Calculated properties

vertical heterostructure of bottom MoS<sub>2</sub> (AbA), middle WS<sub>2</sub> (CaC) and top WS<sub>2</sub> (AcA) monolayers, stacking listed bottom to top, anions in uppercase, layers strained to a common in-plane lattice constant by HSE06 on r2SCAN+rVV10 geometries (remark: not checked against measurements) -> fraction of the CBM state localized on layer 2 from the bottom 0.00 %, fraction of the CBM state localized on layer 3 from the bottom 0.00 %